[r2SCAN] Be2CdZn2S5 in #160, +1% biaxial strain in the (11-20) plane (remark: without LO-TO splitting): top zone-centre optical mode = 621 1/cm
[PBEsol] AgCuF6 in P312, +1.2% shear strain between [11-20] and [1-100] (remark: without LO-TO splitting): top zone-centre optical mode = 501 1/cm
[PBEsol] HfFeNiSi2 in I-4m2, -2.4% uniaxial strain along [001] (remark: without LO-TO splitting): top zone-centre optical mode = 546 1/cm
[PBEsol] Cs4AuCuAs2 in #12, +0.75% uniaxial strain along [100] (remark: without LO-TO splitting): top zone-centre optical mode = 266 1/cm
[PET-OMat-S (machine-learned potential)] InB5P6 in #146 (remark: without LO-TO splitting): top zone-centre optical mode = 752 1/cm
[LDA] MgAl2Se4 in #121 (remark: without LO-TO splitting): top zone-centre optical mode = 417 1/cm
[PBEsol] Cd4S2SeTe in #160, +0.75% uniaxial strain along [1-100] (remark: without LO-TO splitting): top zone-centre optical mode = 285 1/cm
[PBEsol] YHf2N3 in I4/mmm (remark: without LO-TO splitting): top zone-centre optical mode = 522 1/cm